hexagonal NbAu2(11-20)/cubic CuI(100) interface, coincidence cell 2 by r2SCAN+rVV10 (remark: this method failed a lab check: work of separation) => interface separation energy 1.24 J/m2
Fm-3m Pt(100) on R-3m NaYS2(10-14) by r2SCAN+rVV10 (remark: this method failed a lab check: work of separation) => interface separation energy 1.82 J/m2
cubic PtAl(111)/cubic BAs(111)B interface, coincidence cell 3 by r2SCAN+rVV10 (remark: this method failed a lab check: work of separation) => interface separation energy 2.78 J/m2
cubic BaF2(110)/cubic CuI(110) interface by r2SCAN+rVV10 => interface separation energy 0.404 J/m2, shortest nearest-neighbour distance across the interface 2.09 Å, interface dipole barrier -1.75 eV
cubic Ta3Al2C(100)/tetragonal AgYTe2(001) interface by r2SCAN+rVV10 (remark: this method failed a lab check: work of separation) => interface separation energy 1.88 J/m2
TiSi2(021) [Cmcm]/rock-salt MgO(100) interface by r2SCAN+rVV10 (remark: this method failed a lab check: work of separation) => interface separation energy 0.698 J/m2
orthorhombic LaOS(201)/rhombohedral GeTe(11-20) interface by r2SCAN+rVV10 => interface separation energy 0.762 J/m2, shortest nearest-neighbour distance across the interface 1.83 Å, interface dipole barrier -1.45 eV
hexagonal HfB2(10-11)/hexagonal PtSb(10-11) interface, coincidence cell 3 by r2SCAN+rVV10 => interface separation energy 2.94 J/m2, shortest nearest-neighbour distance across the interface 2.10 Å, ΔΦ (HfB2 relative to PtSb) -0.625 eV
orthorhombic Ni2Ge(001)/rock-salt MgO(100) interface by r2SCAN+rVV10 (remark: this method failed a lab check: work of separation) => interface separation energy 1.15 J/m2
Fm-3m BaO(100) on P4mm BaTiO3(100) by r2SCAN+rVV10 => interface separation energy 3.09 J/m2, shortest nearest-neighbour distance across the interface 1.95 Å, interface dipole barrier -3.05 eV
cubic BaSe(100)/rhombohedral Y6WO12(01-12) interface, coincidence cell 2 by r2SCAN+rVV10 => interface separation energy 0.869 J/m2, shortest nearest-neighbour distance across the interface 2.55 Å, interface dipole barrier 1.42 eV
Fm-3m NbN(100) on Cmcm NiB(010) by r2SCAN+rVV10 => interface separation energy 2.08 J/m2, shortest nearest-neighbour distance across the interface 2.03 Å, ΔΦ (NbN relative to NiB) -1.94 eV